Simulation summary

Co6 Fe1 Pt1 (space group No. 123) by PBEsol => density of states N(E) averaged over approximately EF ± 0.2 eV 1.183 states/eV per atom, spin polarization around the Fermi energy -60.11 %, maximum site-projected spin moment 2.541 Bohr magnetons
Co3 Ge1 Si2 Ti3 (space group No. 189) by PBE => density of states N(E) averaged over approximately EF ± 0.2 eV 0.763 states/eV per atom